Calculated properties

HSE06 ΔSCF on r2SCAN geometries gives a hydrogen–sodium defect pair (H<sub>i</sub>–Na<sub>Cd</sub>) in zinc blende cadmium(II) telluride (charge 0, atom: Na with 6 Te at 2.98 to 3.62 Å and 3 Cd at 3.28 Å, part of the defect) (remark: such values missed their lab check, which had only other elements) a Na 1s core-level binding energy shift relative to substitutional Na on the Cd site in charge state -1 of 1.10 eV.